First-principles data

We ran ωB97M-V/SMD//B3LYP-D4 on the Si-H cleavage reaction between F⁻(aq) and the SiH(GeH₃)F-H cluster model of SiGe (1 M etchant, 3 more waters treated explicitly, associative channel) (remark: this method missed its lab check) and found that its electronic energy of the reactant complex relative to the separated reactants is -19.7 kJ/mol, its electronic energy of the intermediate relative to the separated reactants (adduct) is -68.3 kJ/mol, its electronic energy of the second transition state relative to the separated reactants (Si-O forms, Si-H breaks and 2 H transfers) is 41.9 kJ/mol and its electronic energy of the product complex relative to the separated reactants is -129.0 kJ/mol.

When the aqueous cleavage of the Si-Cl bond of Si(OSiH3)(OH)2-Cl (a cluster model of SiO2 with leftover Cl) by HF2⁻ (3 further explicit waters, etchant at 1 mol/L, associative path) is calculated with ωB97M-V/SMD//B3LYP-D4 (remark: this method missed its lab check), the electronic energy of the reactant complex relative to the separated reactants is -58.2 kJ/mol, the electronic energy of the first transition state relative to the separated reactants (Si-F forms) is -40.5 kJ/mol, the electronic energy of the intermediate relative to the separated reactants (adduct) is -75.0 kJ/mol, the electronic energy of the second transition state relative to the separated reactants (Si-Cl breaks) is -68.3 kJ/mol and the electronic energy of the product complex relative to the separated reactants is -124.0 kJ/mol.

When the GeH(GeH₃)(SiH₃)-SiH₃ + H₂O₂ reaction in water (Ge–Si bond oxidation, cluster model of SiGe) (3 additional explicit water molecules, 1 M etchant, stepwise oxidation) is calculated with ωB97M-V/SMD//B3LYP-D4 (remark: this method missed its lab check), the electronic energy of the reactant complex relative to the separated reactants is -25.3 kJ/mol, the electronic energy of the intermediate relative to the separated reactants (with the bond broken and nothing in its place) is 42.0 kJ/mol, the electronic energy of the second transition state relative to the separated reactants (Ge-O forms and O-O breaks) is 87.0 kJ/mol and the electronic energy of the product complex relative to the separated reactants is -451.2 kJ/mol.

We ran ωB97M-V/SMD//B3LYP-D4 on the aqueous oxidation of the Ge-Ge bond of GeH2(GeH3)-GeH3 (a cluster model of germanium) by H2O2 with H3O⁺ (one-step oxidation mechanism, with 3 additional explicit waters, etchant as a preformed complex at 1 M) (remark: this method missed its lab check) and found that its electronic energy of the reactant complex relative to the separated reactants is -29.8 kJ/mol and its electronic energy of the product complex relative to the separated reactants is -399.1 kJ/mol.